Computed values

DFT-HSE06 predicts that CaH$_2$CdO$_2$Cl$_2$ (P3m1) has an energy of formation of -1.70 eV/atom.

rMS-RPBEl predicts that Sr$_2$BeAs$_2$ (Cmc2$_1$) has an energy of formation of -0.91 eV/atom.

DFT-PBEsol gives Be$_2$Ge$_2$P$_3$Sb (C2) an energy of formation of -0.16 eV/atom.

DFT (LDA) predicts that SrCaNb$_2$B$_8$ (Immm) (remark: doubtful: it includes the strain energy of another functional's geometry) has an energy of formation of -0.51 eV/atom.